With DFT (r2SCAN), we obtain for La2Pt3GaGe4 [P-4m2] a bulk resistivity times mean free path along the axis where the product is largest of 34.4 ×10⁻¹⁶ Ω m².
Calculations on HfPt6Sn [P4/mmm] with DFT (r2SCAN) yield a bulk resistivity times mean free path along the axis where the product is largest of 48.9 ×10⁻¹⁶ Ω m².
With DFT (r2SCAN), we obtain for ScZn4 [I4/mmm] a bulk resistivity times mean free path along the axis where the product is largest of 11.6 ×10⁻¹⁶ Ω m².
With DFT (r2SCAN), we obtain for CCr6N3 [R3] a bulk resistivity times mean free path along the axis where the product is largest of 32.3 ×10⁻¹⁶ Ω m².
With DFT (r2SCAN), we obtain for Ga4In2Zn3 [Fmmm] a bulk resistivity times mean free path along the axis where the product is largest of 10.5 ×10⁻¹⁶ Ω m².
Calculations on La2Rh3PtIn2 [P3m1] with DFT (r2SCAN) yield a bulk resistivity times mean free path along the axis where the product is largest of 29.2 ×10⁻¹⁶ Ω m².
Calculations on AgAu4Mg [C2/m] with DFT (r2SCAN) yield a bulk resistivity times mean free path along the axis where the product is largest of 11.3 ×10⁻¹⁶ Ω m².
Calculations on CeEuNi2Sn4 [Amm2] with DFT (r2SCAN) yield a bulk resistivity times mean free path along the axis where the product is largest of 29.7 ×10⁻¹⁶ Ω m².
Calculations on Sr2CuAu3Zn4 [P-4m2] with DFT (r2SCAN) yield a bulk resistivity times mean free path along the axis where the product is largest of 23.1 ×10⁻¹⁶ Ω m².
With DFT (r2SCAN), we obtain for Ge3N3Ta2V4 [C2/c] a bulk resistivity times mean free path along the axis where the product is largest of 31.9 ×10⁻¹⁶ Ω m².
Calculations on Ca2Ni4P3Si [P4mm] with DFT (r2SCAN) yield a bulk resistivity times mean free path along the axis where the product is largest of 13.7 ×10⁻¹⁶ Ω m².
With DFT (r2SCAN), we obtain for CuIn3La3Rh2 [P-62m] a bulk resistivity times mean free path along the axis where the product is largest of 34.4 ×10⁻¹⁶ Ω m².